Simulation summary

We ran r2SCAN on GaN (P6̄m2) and found that its mean density of states in a window of roughly ±0.2 eV centred on EF is 0.188 states/eV per atom and its average vF is 4.996 10⁵ m/s.

We ran PBE on RuNi₃Ge₂Si₂ (Pm) and found that its mean density of states in a window of roughly ±0.2 eV centred on EF is 0.255 states/eV per atom.

When RuPdNi2Ge4 (Pm) is calculated with r2SCAN, the mean density of states in a window of roughly ±0.2 eV centred on EF is 0.292 states/eV per atom.

When Ir₂Ni (P3̄m1) (on the lattice of Co2Ni) is calculated with vdW-DF-C09, the mean density of states in a window of roughly ±0.2 eV centred on EF is 0.979 states/eV per atom and the average vF is 4.951 10⁵ m/s.

We ran PBE+D3(BJ) on AlPTe4 (I222) (remark: doubtful) and found that its mean density of states in a window of roughly ±0.2 eV centred on EF is 0.288 states/eV per atom.

We ran PBEsol on RuCo₂NiSi₄ (R3̄m) (-3.6% uniaxial strain along [11-20], other dimensions held) and found that its mean density of states in a window of roughly ±0.2 eV centred on EF is 0.371 states/eV per atom.

When HgBiO₂ (P6₃/mmc) (at 1.5 GPa) is calculated with BLYP, the mean density of states in a window of roughly ±0.2 eV centred on EF is 0.484 states/eV per atom.

We ran LDA (VWN) on GaBAsSb (P3m1) and found that its mean density of states in a window of roughly ±0.2 eV centred on EF is 0.401 states/eV per atom and its average vF is 8.333 10⁵ m/s.

We ran RPBE on CoNiGeSi (Pm) (-0.8% uniaxial strain along [100]) and found that its mean density of states in a window of roughly ±0.2 eV centred on EF is 0.392 states/eV per atom, its strain energy is 0.256 meV atom⁻¹ and its uniaxial normal stress (compression negative) is -0.784 GPa.

We ran PBE on Fe2CoPt (Pmmm) and found that its mean density of states in a window of roughly ±0.2 eV centred on EF is 1.054 states/eV per atom, its average vF is 2.978 10⁵ m/s, its degree of spin polarisation around EF is -54.90 % and its maximum local spin moment is 2.662 μB.

When Hf3Zr (Pmm2) (at 0.5 GPa) is calculated with PBEsol, the mean density of states in a window of roughly ±0.2 eV centred on EF is 0.824 states/eV per atom and the average vF is 3.275 10⁵ m/s.

We ran PBEsol on Si2GeSn (P3m1) (-2.25% uniaxial strain along [1-100], other dimensions held) and found that its mean density of states in a window of roughly ±0.2 eV centred on EF is 0.140 states/eV per atom, its strain energy is 4.101 meV atom⁻¹ and its uniaxial normal stress (compression negative) is -2.460 GPa.

We ran PBEsol on Co₃PtSi₄ (R3) and found that its mean density of states in a window of roughly ±0.2 eV centred on EF is 0.442 states/eV per atom.

When Mn₂FePtNi₄ (Pmm2) is calculated with PBE, the mean density of states in a window of roughly ±0.2 eV centred on EF is 1.034 states/eV per atom, the degree of spin polarisation around EF is 14.51 % and the maximum local spin moment is 3.476 μB.

We ran PBE on AgSbSe₂ (P4/mmm) (+1.5% uniaxial strain along [110], other dimensions held) and found that its mean density of states in a window of roughly ±0.2 eV centred on EF is 0.286 states/eV per atom and its average vF is 4.161 10⁵ m/s.

When B2 RuAl (Pm3̄m) is calculated with LDA, the mean density of states in a window of roughly ±0.2 eV centred on EF is 0.768 states/eV per atom, the average vF is 5.724 10⁵ m/s and the relative total energy (P213 phase taken as zero) is -173.3 meV atom⁻¹.